Simulation summary

We ran HSE06 (partly with r²SCAN force constants) + T-matrix and Boltzmann transport on C on the Al site in aluminium arsenide (AlAs) (+1 charge state, 1 × 10²⁰ defects per cm³, excluding phonon scattering by free carriers) (remark: the same calculation in r2SCAN missed its lab check on dopants that give free carriers) and found that its average defect scattering rate of 0.5 THz phonons from mass contrast alone is 0.00062 ns⁻¹, its average defect scattering rate of 1 THz phonons from mass contrast alone is 0.011 ns⁻¹, its average defect scattering rate of 1.5 THz phonons from mass contrast alone is 0.064 ns⁻¹, its average defect scattering rate of 2 THz phonons from mass contrast alone is 0.27 ns⁻¹, its average defect scattering rate of 3 THz phonons from mass contrast alone is 2.8 ns⁻¹ and its average defect scattering rate of 4 THz phonons from mass contrast alone is 3.9 ns⁻¹.
We ran r²SCAN-D4//ωB97X-D3(BJ) on the metathesis reaction HfF4 + AlH(CH3)2 → HfHF3 + Al(CH3)2F in the gas phase (remark: not checked against measurements) and found that its reaction enthalpy ΔHr (298 K) is 22.3 kJ mol⁻¹.
We ran PBEsol + Boltzmann transport with electron-phonon scattering on fluorite-type yttrium(II) hydride (remark: the same calculation in r2SCAN missed its lab check) and found that its phonon-limited electrical resistivity at 295 K is 12.7 uOhm cm and its electron mean free path λ at 295 K, from the ρλ product and the phonon-limited resistivity is 11.7 nm.
When CH2CHOH on the (111) surface of iridium is calculated with rev-vdW-DF2 (remark: this method missed its lab check on binding energies), the adsorption free energy in the harmonic approximation at 200 °C and 10 Pa is -0.13 eV, the adsorption free energy in the harmonic approximation at 300 °C and 10 Pa is 0.15 eV and the adsorption free energy in the harmonic approximation at 400 °C and 10 Pa is 0.44 eV.
When TiCl4 adsorbed on hydroxylated monoclinic HfO2(-111), with 2.3 terminal OH and 2.3 bridging OH per nm² (coverage 0.76 per nm², intact) is calculated with r²SCAN+rVV10 (remark: a bond of the surface opens), the deformation energy of the surface is 2.33 eV, the molecular deformation energy on adsorption is 2.65 eV, the adsorbate-surface interaction energy E_int at the adsorbed geometry is -7.43 eV, the nonlocal dispersion contribution to the adsorption energy is -0.60 eV, the zero-point vibrational energy difference upon adsorption is 0.03 eV and the highest normal-mode wavenumber of the adsorbate in the harmonic approximation is 800 1/cm.
When H_i defect in amorphous In-Zn oxide, cation ratio In:Zn = 1:1 (EF at CBM, ½H2 as reference state, 162-atom structure no. 3) is calculated with DFT (r2SCAN) (remark: a learned potential made the glass; not checked against measurements; the trap may ionise in a larger cell; includes a lasting rearrangement of the glass), the energy of formation at the most favourable site as a hydroxyl group with two neighbouring trapped electrons (charge -1) is 1.05 eV.
We ran ωB97M-V//ωB97X-D3(BJ) on the gas-phase dissociative ionization e⁻ + CFCl2Br → CFClBr⁺ + Cl + 2 e⁻ and found that its thermochemical threshold Eth(0 K) is 11.24 eV.
We ran transition-state theory on HSE06-D3(BJ)//r²SCAN+rVV10 on the reaction H(g) + Cl* → HCl(g) (abstraction by a radical) at a surface Si atom on Cl-covered pseudomorphic Si0.5Ge0.5(001)-2×1 with the in-plane lattice of Si, film strain −2.0% (2.36 nm² surface cell) (remark: r2SCAN+rVV10 missed its lab check on barriers; one random arrangement of the alloy) and found that its base-10 logarithm of the per-site rate (s⁻¹, per free site) of barrier crossing from the gas at 1 Torr and 400 °C is 3.3, its base-10 logarithm of the per-site rate (s⁻¹, per free site) of barrier crossing from the gas at 1 Torr and 600 °C is 4.0, its base-10 logarithm of the per-site rate (s⁻¹, per free site) of barrier crossing from the gas at 1 Torr and 800 °C is 4.4 and its base-10 logarithm of the per-site rate (s⁻¹, per free site) of barrier crossing from the gas at 1 Torr and 1000 °C is 4.7.
When an ordered monolayer of the phosphonic acid C6H7O3P (R-PO(OH)2 → RPO3H* + ½ H2, R = phenyl) on bare W(110) substrate (grafting density 4.72 molecules/nm², 2 per simulation cell) is calculated with BEEF-vdW on rev-vdW-DF2 geometries (remark: not checked against measurements), the reaction energy per molecule relative to the uncoated surface and gas-phase molecules (negative = favorable) is -2.54 eV and the substrate workfunction (WF) before SAM deposition is 5.05 eV.
We ran PBE0-D3(BJ) on the gas-phase reaction Zn(nPr)2 → ZnH(nPr) + propene and found that its magnitude of the imaginary frequency at the transition state is 746 1/cm, its TS C-H bond distance (cleaving bond) is 1.680 Å, its TS Zn-C bond distance (cleaving bond) is 2.092 Å and its transition-state Zn-H bond length (bond being formed) is 1.665 Å.
We ran scalar-relativistic r²SCAN on an isolated Be⁰–Rb⁰ atom pair (sign convention: + for a positive Rb end, state: lowest found) and found that its dipole moment function μ(R) at R = 0.8 Å is 0.82 D, its dipole moment function μ(R) at R = 0.9 Å is 4.64 D, its dipole moment function μ(R) at R = 1 Å is 5.19 D, its dipole moment function μ(R) at R = 1.1 Å is 3.58 D, its dipole moment function μ(R) at R = 1.2 Å is 4.36 D and its dipole moment function μ(R) at R = 1.3 Å is 5.02 D.
We ran RPBE//rev-vdW-DF2 on Ru(acac)3 adsorbed on O-precovered Ru(0001) (5.0 O/nm²) (1.59 nm² cell, acac: acetylacetonate) (remark: the same calculation in rev-vdW-DF2 missed its lab check on clean surfaces) and found that its adsorbate binding energy (negative = attractive) is 1.99 eV and its ΔE_ads relative to the clean surface (positive = weaker adsorption) is 0.94 eV.
When CH3NCNCH2* → CH3NCN* + CH2* on Si-terminated CoSi2(111) is calculated with optB88-vdW//rev-vdW-DF2 (remark: the same calculation in rev-vdW-DF2 missed its lab check), the activation energy from the adsorbed reactant is 1.03 eV.
When the reaction (O)2Sn(NMe2)2* + H2O → (O)2Sn(NMe2)(OH)* + HNMe2 (co-reactant's ligand exchange; following O-H* + Sn(NMe2)4 → O-Sn(NMe2)3* + HNMe2 and then O-H* + O-Sn(NMe2)3* → (O)2Sn(NMe2)2* + HNMe2; the grafted Sn is bonded to two O of the surface) on hydroxylated rutile-SnO2(110) carrying 4.7 terminal OH nm⁻² and 4.7 bridging OH nm⁻² (1.29 nm² surface cell) is calculated with transition-state theory on HSE06-D3(BJ)//r²SCAN+rVV10 (remark: r2SCAN+rVV10 missed its lab check on barriers; a lower path may exist; sensitive to the slab's thickness; the products lie above the transition state; the starting fragment isn't quite the equation's), the common logarithm of the rate constant in s⁻¹ for the adsorbed reactant to cross the barrier at 300 °C is 8.7 and the common logarithm of the rate constant in s⁻¹ for the adsorbed reactant to cross the barrier at 400 °C is 9.4.
When the gas-phase reaction SnH2(NCMe) → SnH2 + MeCN (NCMe: acetonitrile) is calculated with a collision-limit estimate on PBE0-D3(BJ) (remark: not checked against measurements), the common logarithm of an upper bound on the high-pressure-limit rate constant in s⁻¹ at 200 °C is 9.4, the common logarithm of an upper bound on the high-pressure-limit rate constant in s⁻¹ at 300 °C is 10.7 and the common logarithm of an upper bound on the high-pressure-limit rate constant in s⁻¹ at 400 °C is 11.5.
We ran r²SCAN+rVV10 on H2 adsorbed on Si(100)-(2×1), with one H on each dimer atom, carrying the product of Mo(CO)6 → Mo(CO)5* + CO (1.18 nm² cell) (remark: not checked against measurements) and found that its ΔE_ads for the molecularly adsorbed state (negative = stable) is -0.06 eV.